In3Sn5 in Pmmm, neutral In vacancy (next to 4 In and 8 Sn), 32-atom cell, Sn-rich by GGA-PBEsol → ΔE<sub>f</sub> 0.43 eV
Ba<sub>2</sub>MgOSr in #123, substitutional calcium impurity at the barium site, 1/12 substitution by HSE03 → density of states within about 0.4 eV of the Fermi energy 0.670 states/eV per atom
BN in F-43m, As substituting for B, 1 in 27 by r2SCAN-L → energy of substitution 13.08 eV
GeScSe(100) slab in #129, d<sub>slab</sub> = 5.5 Å by N12 → E<sub>vac</sub> − E<sub>F</sub> 3.77 eV